Formula, Space group, Case, Functional, Remark, Result
tetragonal Cs2InCrI2Cl4, I4/mmm, -, hybrid DFT (HSE06), -, net moment 0.3 μB per atom
tetragonal La5PSe4, I4/mmm, "neutral phosphorus self-interstitial (P_i), supercell size: 30 atoms", hybrid DFT (HSE06), -, density of states within about 0.4 eV of the Fermi level 0.320 states/eV per atom
InGaAsSb, Cm, "(010) surface, 10.8 Å film", r²SCAN+D3(BJ)-ATM, -, ionization potential 4.9 eV
SrSnS2, P21/m, "(010) surface, 8.3 Å film", DFT (r2SCAN), -, electron affinity 3.1 eV
(11-20) rhombohedral RbIrTe2 surface, R-3m, 6.2 Å thick film, DFT (r2SCAN), -, surface energy 0.6 J/m²
BaMoF6, -, "(11-20) thin film, ca. 11 Å thick, in the ordered crystal's own setting, outermost F sites occupied by Cl", DFT-PBEsol, -, net moment 0.2 μB per atom
chalcopyrite ZnSnAs2, I-42d, "Ta substituting for Zn, 1 in 8", hybrid DFT (HSE06), doubtful: it includes the strain energy of another functional's geometry, substitution energy 2.5 eV
tetragonal FeCo2Pt3Ni2, P4mm, -, EAM (force field), doubtful: it relaxed to a cell whose proportions differ from the given one's by over 8%, bulk modulus 215 GPa
tetragonal PdNiCu, I4mm, -, DFT-PBEsol, -, elastic constant C12 123.8 GPa; elastic constant C13 178.2 GPa; elastic constant C33 219.1 GPa; elastic constant C44 112.5 GPa; largest spin moment on one atom 0.514 μB; Poisson's ratio (Hill average) 0.346
(100) tetragonal MgLaZn2In surface, I-4m2, 4.4 Å thick film, MS0, -, calculated band gap 0.0 eV
trigonal Pt2Ni2Cu2Al9, P3m1, -, DFT (r2SCAN), -, density of states within about 0.4 eV of the Fermi level 0.203 states/eV per atom
trigonal Nb6Mn3O11, P-3m1, "neutral argon at an interstitial site (Ar_i), supercell size: 40 atoms, reference: pure elements", DFT (r2SCAN), not the ground state, defect formation energy 5.4 eV